DFT results

* NH2/a-HfO2 (6.7 F nm⁻²), non-dissociative adsorption, θ = 0.84 nm⁻²: r2SCAN+rVV10 (remark: one small patch, and a learned potential made the glass; the surface is metastable, as it has a lower form; a bond of the surface opens) shortest interfacial N-Hf bond, adsorbate N to substrate Hf 2.31 Å, maximum adsorption-induced N–H bond length change -0.006 Å